Ni5Te8 [#12] | PBEsol | average distance from the Ni site to its first coordination shell 2.736 Å